DFT results

* AlN(10-10), with one F on each top Al and one H on each top N, after adsorbing 8.6 HF per nm², reaction HF(g) → HF(surface, split or whole), 0.93 nm² cell: rev-vdW-DF2//r2SCAN+rVV10 (remark: not checked against measurements; a rebuilt layer, which a real surface needn't reach) mean reaction energy (from zero up to this coverage) -1.31 eV, mean reaction energy (from 6.5 per nm² up to this coverage) -1.78 eV
* rearranged variant of OH/a-InGaZnO₄ after 5.2 Br-for-OH substitutions per nm², reaction OH(surface) + HBr(g) → Br(surface) + H2O(g), 1.16 nm² cell: r2SCAN+rVV10 (remark: not checked against measurements; a rebuilt layer, which a real surface needn't reach; one patch of a glass that a learned potential made) mean reaction energy (from zero up to this coverage) -0.66 eV, mean reaction energy (from 3.4 per nm² up to this coverage) -0.34 eV
* initially bare CoSi2(111), ending in a Si-Co-Si trilayer, after adsorbing 16.4 H per nm², reaction H(g) → H(surface), 1.10 nm² cell: rev-vdW-DF2//r2SCAN+rVV10 (remark: not checked against measurements) mean reaction energy (from zero up to this coverage) -2.65 eV
* initially clean monoclinic HfO₂(1̄11) with 6.9 O atoms per nm² replaced by S, reaction O(surface) + H2S(g) → S(surface) + H2O(g), 1.31 nm² cell: rev-vdW-DF2//r2SCAN+rVV10 (remark: not checked against measurements; a rebuilt layer, which a real surface needn't reach) mean reaction energy (from zero up to this coverage) 0.31 eV, mean reaction energy (from 5.3 per nm² up to this coverage) 0.70 eV